Computed values

Compound, System, Functional, Remark, Segregation energy relative to a substitutional site in bulk Al (negative = favorable segregation) [eV]
Zr segregated at the Σ3 (111)[1-10] symmetric tilt grain boundary in fcc Al, "solute swapped for an Al atom 2.3 Å from the plane of the boundary, one per 0.83 nm² of boundary area", r²SCAN, this method missed its lab check; may depend on the cell's size, -0.08